{"compound": "CsHF", "space_group": "C2/m, monoclinic", "system": "uniaxial [100] strain of +1.5%", "method": "r²SCAN", "remark": "doubtful", "energy difference ΔE with respect to the unstrained lattice [meV per atom]": 0.626, "axial stress under uniaxial loading (tensile positive) [GPa]": 0.548}
{"compound": "2H-WTe2", "space_group": "P63/mmc", "system": "-0.8% uniaxial strain along [0001]", "method": "LDA", "energy difference ΔE with respect to the unstrained lattice [meV per atom]": 0.257, "axial stress under uniaxial loading (tensile positive) [GPa]": -0.423}